Calculated properties

compound  symmetry  case  observed  functional  remark  result
Y6C3Se2S  C2/m  at 1.5 GPa  -  r²SCAN  -  distance from S to its farthest first-shell neighbor 2.858 Å; volumetric strain -1.365 %
Ti2TaAl3  P-3m1  -  -  HSE06  -  computed band gap 0.00 eV
Fr2TlScCl6  Fm-3m  -  -  PBEsol+SOC  -  ΔHf -1.91 eV atom⁻¹
FeCoSnSi3  C2  -  -  r²SCAN  -  volume 13.5 Å³/atom
VNiIrPt  Pmmm  -  -  PBEsol  -  electronic DOS in a window of about ±0.2 eV centered on the Fermi energy 1.092 states/eV per atom; average band velocity magnitude at EF 2.316 10⁵ m/s; spin polarisation near the Fermi level 31.45 %; maximum spin magnetic moment on a single atom 0.407 μ_B
Ta2CrMn2Fe  C2/m  -  -  PBEsol  -  net magnetic moment μ 0.39 μB/atom
Ga2Al3N3P2  R3m  -  -  HSE06  -  volume 14.2 Å³/atom
YSc2Al3N6  P-3m1  -  -  HSE06  -  computed direct gap Eg,dir 2.064 eV
Ge4PbC3  P3m1  -  -  LDA  without LO-TO splitting  highest optical phonon frequency at Γ 860 cm-1
ScRhNi2  P4/mmm  at the lattice parameters of ScRhPt2  -  MS-B86bl  -  net magnetic moment μ 0.31 μB/atom
Nb3Mo4  R3m  -  -  r²SCAN  -  ΔHf -0.10 eV atom⁻¹
In3Al2P4Sb  Imm2  -0.8% [100] uniaxial strain  -  HSE06  -  lowest optical-branch frequency at the BZ center (negative for an imaginary mode) 46.79 cm-1
In2Ga5N4As3  Cm  -  -  optB86b-vdW  -  electronic DOS in a window of about ±0.4 eV centered on the Fermi energy 0.079 states/eV per atom
Ga2AsSb  P-4m2  +1.5% biaxial strain in the (001) plane  -  PBEsol  -  lowest optical-branch frequency at the BZ center (negative for an imaginary mode) 46.04 cm-1; lattice thermal conductivity (κxx + κyy + κzz)/3 at 300 K 16.68 W m-1 K-1; in-plane (⊥ c) lattice thermal conductivity at 300 K 17.75 W m-1 K-1; c-axis κ_lat at 300 K 14.55 W m-1 K-1; mean κ_lat of the monoisotopic crystal at T = 300 K 16.96 W m-1 K-1
TaTi3Ge2  I4mm  -  -  PET-OMAD-S (machine-learned potential)  -  bulk modulus B 145 GPa
LaAgTe  P4/nmm  -  -  PET-OMat-S (machine-learned potential)  -  ΔHf -0.93 eV atom⁻¹
Ti2TaC3  Immm  -  -  HISS  -  volume 10.2 Å³/atom
HgHfPd  P4/nmm  -  -  optB88-vdW  -  electronic DOS in a window of about ±0.2 eV centered on the Fermi energy 0.487 states/eV per atom
Sr6ZrO8  Fm-3m  -  -  LDA  doubtful  hole effective mass (harmonic mean over directions) 1.329 mₑ
LiC2HO2  P-1  -1.5% [100] uniaxial strain  -  PBEsol  -  lowest optical-branch frequency at the BZ center (negative for an imaginary mode) 98.79 cm-1; mean high-frequency relative permittivity 2.806; mean long-wavelength refractive index 1.675
Re2N  P6_3/mmc  -  Re2N (phase not stated): formation enthalpy = 4.1 kJ/mol, or 0.014 eV/atom (298 K)  r²SCAN  -  ΔHf -0.05 eV atom⁻¹
NiSn2  I4/mcm  -  -  PBEsol  -  bulk resistivity × MFP, c direction 11.54 10⁻¹⁶ Ω m²
ordered Si0.5Ge0.5S2  I4_1/a  -  -  rVV10  without LO-TO splitting  highest optical phonon frequency at Γ 560 cm-1
Ca3Tl3SeS2Cl3  Cm  -2% uniaxial strain along [100]  -  LDA  -  computed band gap 2.35 eV